Within PBEsol, F on As's site in zinc-blende InAs (F-43m) (charge +2, F relaxed off the site) (remark: the host's gap nearly or wholly closes in this functional; rough, as a distortion around the defect is nearly unstable) is found to have a stretching force constant between F and In (the 2 nearest In among the neighbors of F and of its starting site) of 3.0 eV/Å² and a stretching force constant between F and In (the 3rd to 4th nearest In among the neighbors of F and of its starting site) of -0.3 eV/Å².